crystal & case & method & remark & result \\
\hline
dissociation of adsorbed HCOOH into adsorbed CHOH and O on CH$_{2}$CHCH$_{2}$-precovered Rh(111) (3.0 CH$_{2}$CHCH$_{2}$ per nm²) & surface cell area 1.01 nm² & rev-vdW-DF2 & this method missed its lab check on clean surfaces' barriers & forward activation barrier from the adsorbed reactant 0.84 eV; transition-state energy relative to the separately adsorbed products 0.75 eV; transition-state energy relative to the gas-phase reactant 0.31 eV; transition-state energy relative to that on the clean surface, both referenced to the gas phase 0.01 eV \\
scission of surface-bound CCHCHCHCH(C)O into surface-bound CHCHCHC and CCHO on Ru(10$\bar{1}$1) & - & RPBE//rev-vdW-DF2 & - & forward activation barrier from the adsorbed reactant 0.43 eV \\